monoclinic Bi2Te2Se (Cm) by LDA (remark: doubtful: it includes the strain energy of another functional's geometry) → mixing energy relative to Bi2Te3 and Bi2Se3 in the R-3m structure 10.36 meV atom⁻¹